1. Zn/O co-substituted wurtzite Al0.75Sc0.25N (2.08% of cation sites Zn, 2.08% of anion sites O), no applied stress, one quasirandom Al35Sc12ZnN47O supercell, single-domain homogeneous reversal by way of the h-BN-type structure: r²SCAN+rVV10 (remark: not checked against measurements) polarization reversal barrier 128.3 meV per formula unit, end-point energy difference of the switching path (final minus initial) at fixed dopant arrangement 11.1 meV per formula unit
2. B-doped wurtzite GaN with B on 4.17% of cation sites, (0001) epitaxial film, +1% biaxial strain, alloy modeled by one Ga46B2N48 SQS, polarization reversal of 48 formula units along the lowest path found without constraints: r²SCAN+rVV10 (remark: not checked against measurements) polarization reversal barrier 110.8 meV per formula unit
3. polar orthorhombic (Pca21) ZrO2 with Ce on 6.25% of the cation sites, with the dopants filling adjacent cation planes in turn, normal to the polar phase's b axis, stress-free, Zr30Ce2O64 cell, uniform polarization reversal with oxygen crossing the cation planes, through Pbcm: r²SCAN+rVV10 (remark: not checked against measurements) polarization reversal barrier 131.2 meV per formula unit, end-point energy difference of the switching path (final minus initial) at fixed dopant arrangement -0.1 meV per formula unit, half of the polarisation reversal 2P_s along the c-axis 67.8 μC/cm²
4. ZrO2 (polar orthorhombic Pca2₁) doped with Pb on 3.12% of the cation sublattice and charge-balanced by vacancies on 1.56% of O sites, stress-free cell, one SQS of composition Zr31PbO63, uniform +P to -P reversal, polar ↔ spacer layers: LDA (remark: not checked against measurements) polarization reversal barrier 46.5 meV per formula unit, end-point energy difference of the switching path (final minus initial) at fixed dopant arrangement 26.6 meV per formula unit, half of the polarisation reversal 2P_s along the c-axis 52.1 μC/cm²